Simulation summary

1. BiSbOS2 (space group Cm, monoclinic): PBEsol hole conductivity effective mass (directional harmonic mean) 0.694 m₀, E_mix (ref. Bi2OS2 and Sb2OS2, both C2/m) -2.971 meV atom⁻¹
2. Ca4BiTe2Br (space group I4/mmm, tetragonal): r²SCAN hole conductivity effective mass (directional harmonic mean) 0.506 m₀